Q: What does r2SCAN+rVV10 give for SnSiC₃ (R3̄m)?
A: The volume is 12 Å^3/atom.

Q: What does GGA-PBEsol give for VTa₂NbC₄ (P4/mmm)?
A: The volume is 11 Å^3/atom.

Task: estimate the r²SCAN result for K2IClF2 (I4mm).
Answer: volume 25 Å^3/atom

Q: What does SevenNet-0 (machine-learned potential) give for CsHO (Cmc2₁)?
A: The volume is 19 Å^3/atom.

Q: What does vdW-DF3-opt2 give for Sn₂PbSi₅ (Cm)?
A: The volume is 26 Å^3/atom.

Task: estimate the PET-OMAD-S (machine-learned potential) result for Mg₂Zn₃CdSe₄Te₂ (Cm).
Answer: volume 27 Å^3/atom

Task: estimate the r2SCAN+SOC result for Nb4Ni4SiGe3 (I4mm) (-0.75% uniaxial strain along [110]).
Answer: volume 14 Å^3/atom

Task: estimate the GGA-PBEsol result for antifluorite Mg₂C.
Answer: volume 13 Å^3/atom

Q: What does GGA-PBEsol give for Al2BAs3 (Imm2)?
A: The volume is 19 Å^3/atom.

Task: estimate the r²SCAN result for Si₂CN₄ (Aea2) (+1.2% axial strain in the [100] direction).
Answer: volume 13 Å^3/atom

Q: What does r²SCAN give for Cu₃SbTe₄ (P4̄3m)?
A: The volume is 28 Å^3/atom.

Q: What does LAK give for Cu3Au-type Mn₃Ge (remark: doubtful)?
A: The volume is 16 Å^3/atom.

Task: estimate the TM result for In₄PAsSb₂ (Amm2).
Answer: volume 30 Å^3/atom

Q: What does r2SCAN+SOC give for BeZnPb₂SbPAs₂ (P1)?
A: The volume is 26 Å^3/atom.

Q: What does DFT-LDA give for AlB₂ (P6/mmm) (+0.5% axial strain in the [0001] direction)?
A: The volume is 8 Å^3/atom.

Q: What does r2SCAN+D4 give for Ba₂SrGa₂ (P3̄m1)?
A: The volume is 38 Å^3/atom.